Simulation summary

| Crystal | Space group | Theory | Magnetic moment per atom [μB/atom] |
|---|---|---|---|
| Mg₄FeRh₅ | P4/mmm | HISS | 0.48 |